Computed values

formula, space group, functional, result
Ba3AgSi5, "P-62m, hexagonal", DFT-r2SCAN, total magnetic moment per atom 0.00 Bohr magnetons per atom
KMo2Se2, "P-6m2, hexagonal", DFT-r2SCAN, E_form -0.81 eV per atom